bare α-Al2O3(1-102), ordered monolayer of the amine C10H6F17N (R-NH2 → RNH2*, R = 1H,1H,2H,2H-perfluorodecyl), 2.74 molecules per nm², 2 per cell by BEEF-vdW on rev-vdW-DF2 geometries (remark: this kind of calculation missed its lab check; such changes were mostly too negative) => change in work function on coating (the step in the vacuum level, with no band bending) -1.39 eV
cobalt disilicide (space group Fm-3m), cleavage through a sheet of S on Si sites in the (111) plane, fluorite-type, 2.05 S/nm² (1 per 4 in-plane primitive cells), charge-neutral cell, cleaved between planes 1.53 Å apart, Si-terminated on both sides, S in the bulk before cleavage by r²SCAN => Bader charge of S -0.65 e, shortest S-Co distance 2.206 Å, expansion normal to the sheet -0.01 Å
monoclinic arsenic tritelluride, Pt_As, at the 4i position with 6 Te nearest neighbours at 2.87 Å on average by r²SCAN+rVV10 => Bader charge of the Pt atom (defect charge +1) -0.35 e
initially bare amorphous HfO2, then modified (O replaced by 2 F: 7.5 per nm²), recoil ejection of HfF5 from the surface, kick along the outward normal to the group HfF5 as a whole with ligands that it shared with its neighbours, which has 2 Hf-F and 4 F-Hf bonds to the surface and whose Hf lies 1.82 Å below the highest atom, 1.19 nm² cell at 0 K by HSE06 on r²SCAN geometries (remark: not checked against measurements; a learned potential made the glass) => frozen-atom removal energy (to take neutral HfF5 far away with every atom frozen) 14.47 eV
amorphous Ga-Zn oxide (Ga:Zn = 5:1), O atom (bonded to 4 Ga; 3.18 Å from the defect) at interstitial H (charge +1; as a hydroxyl; nearest metals Ga at 2.3 Å, Ga at 2.4 Å, Ga at 2.7 Å, Ga at 2.9 Å and Ga at 3.1 Å) by LAK on r²SCAN geometries (remark: such values missed their lab check; a learned potential made the glass; the sign means little, as η is near 1) => quadrupole coupling C_Q of ¹⁷O -2.65 MHz
amorphous-phase Ta3N5, reaction Ta-N + H2 → Ta-H + H-N of one molecule with one Ta-N bond, one site selected for a low-lying transition state and product, d(Ta–N) = 2.2 Å, ∠Ta–N–Ta = 94° and 172° involving this bond, attacked Ta with 6 N neighbors, leaving N with 3 Ta by r²SCAN+rVV10 (remark: not checked against measurements; a learned potential made the glass; the search is unsure in glasses with a metal) => energy of the molecule beside the bond before it reacts (relative to the free gas and the empty glass) 0.47 eV
atomic H adsorbed on Si-terminated C54-TiSi2(111) precovered with 3.9 (Cp) per nm², 1.82 nm² cell by rev-vdW-DF2 (remark: the layer has a lower arrangement that the search missed) => net Bader charge on the adsorbate -0.65 e, work function change on adsorption -0.04 eV, highest harmonic wavenumber of the adsorbate 1554 cm-1
amorphous oxide with a metal composition of In:Ga:Zn = 3:2:1, Ga atom (bonded to 4 O; 3.19 Å from the defect) at an O vacancy (charge +2; the missing O was bonded to 1 In and 2 Ga; nearest metals In at 2.2 Å, Ga at 2.4 Å, Ga at 3.2 Å, In at 3.7 Å and Ga at 3.8 Å) by r²SCAN (remark: such values missed their lab check; a learned potential made the glass) => quadrupole coupling C_Q of ⁷¹Ga 21.5 MHz, field-gradient asymmetry η 0.52
interstitial Zr inside the layer in free-standing monolayer ZrNCl (β) by r²SCAN+rVV10 (remark: the same atoms are lower as another defect; such values missed their lab check) => transition level above valence band (+1/0) 1.64 eV, transition level below conduction band (+1/0) 0.55 eV, transition level relative to the vacuum level (+1/0) -5.31 eV
CO* elimination from Ir(acac)(CO)2* to Ir(acac)(CO)* on Ir(211) precovered by 2.2 Si per nm², 1.82 nm² cell, acac: acetylacetonate by RPBE//rev-vdW-DF2 (remark: the top lies below the separated reactants or products) => activation barrier from the adsorbed reactant -0.27 eV, energy of the transition state relative to the gas-phase reactant -1.19 eV
wurtzite GaN (space group P63mc), B on Ga's site next to P on N's site, charge +1, spin 1/2, about Cs symmetry, nucleus: Ga with 3 N at 1.92 to 1.93 Å and 1 P at 2.25 Å, 2.25 Å from the atom with the most spin, mean of 2 alike by HSE06 (remark: this charge is never the stable one; the isotropic part lacks core polarization) => principal ⁶⁹Ga hyperfine value (smallest in size) -29.8 MHz, principal ⁶⁹Ga hyperfine value (middle in size) -41.7 MHz, principal ⁶⁹Ga hyperfine value (largest in size) -43.2 MHz
the reaction CH3CH2I* → C2H5* + I* on Mo(110) precovered with 1.7 PhEt per nm², 1.75 nm² cell, PhEt: ethylbenzene by RPBE//rev-vdW-DF2 (remark: a structure isn't fully relaxed; the search may have missed a lower arrangement of the layer) => activation barrier from the adsorbed reactant 0.49 eV, reverse activation barrier from the separately adsorbed products 2.14 eV
single Cu adatom on 3% biaxially tensile-strained Ag(111) by transition-state theory on r²SCAN+rVV10 (remark: not checked against measurements) => rate per path of hopping in the easiest direction (25 °C) 9.5e+10 s⁻¹
amorphous oxide with a metal composition of In:Ga:Zn = 2:1:2, O atom (bonded to 3 In and 1 Zn; 3.82 Å from the defect) at interstitial H (charge +1; as a hydroxyl; nearest metals Zn at 2.4 Å, Zn at 2.4 Å, In at 2.5 Å, In at 2.6 Å and Ga at 2.7 Å) by LAK on r²SCAN geometries (remark: such values missed their lab check; a learned potential made the glass) => quadrupole coupling C_Q of ¹⁷O -1.68 MHz
beta-Ga2O3 (space group C2/m), Be on Ga's site next to S on O's site, in its lowest form at each charge by r²SCAN (remark: not checked against measurements) => relaxation volume (charge +3, Fermi level at the valence band top) 9.3 Å³, relaxation volume (charge +3, Fermi level at the conduction band bottom) 30.9 Å³, slope of the formation energy with tensile biaxial strain in the (001) plane (charge +3, Fermi level at the valence band top) 58 meV/%, slope of the formation energy with tensile strain under uniaxial stress along [100] (charge +3, Fermi level at the valence band top) 108 meV/%
monoclinic ZrO2 (space group P21/c), Al on Zr's site next to a vacancy of O, charge 0, spin 1/2, on the O site with 3 Zr at a mean 2.09 Å, about C1 symmetry, nucleus: O with 4 Zr at 2.16 to 2.28 Å, 2.23 Å from the atom with the most spin by DD-PBE0 on HSE06 geometries => isotropic ¹⁷O hyperfine coupling a -6.62 MHz, axial ¹⁷O hyperfine coupling b (A∥ = a + 2b) -1.42 MHz, quadrupole coupling eQVzz/h of ¹⁷O -0.54 MHz, net spin on the atom (in its Voronoi cell) 0.010 electrons